Crystal & Space group & Case & Theory & Metastable (2+/+) CTL above the VBM [eV] & Metastable (2+/+) CTL below the CBM [eV] & Metastable (+/0) CTL above the VBM [eV] & Metastable donor ionization energy (+/0) [eV] & Metastable acceptor ionization energy (0/−) [eV] & Metastable (0/−) CTL below the CBM [eV] \\
\hline
monoclinic HfO2 & P21/c & Zr on Hf's site next to interstitial O & HSE06 & 0.90 & 4.78 & 0.88 & 4.81 & 2.88 & 2.81 \\